Computed values

formula; system; theory; remark; harmonic frequency [1/cm]
amorphous SiO2 with 2.1 OSiMe3/nm² and 2.1 OH/nm²; "band of the symmetric Si-O stretch of OH bonded to Si (mixed with the bend of OH bonded to Si; one mode per cell), 1.5 nm² cell"; r²SCAN+rVV10; "such values missed their lab check in r2SCAN+rVV10; one small patch, and a learned potential made the glass"; 949